DFT results

| crystal | case | method | remark | vertical emission energy for radiative hole capture by the -1 state [eV] |
|---|---|---|---|---|
| gallium(III) nitride | $\mathrm{Co_{Ga}}$ | r2SCAN with HSE06 band edges | such peaks were too low in GaN; this method missed its lab check on levels | 1.44 |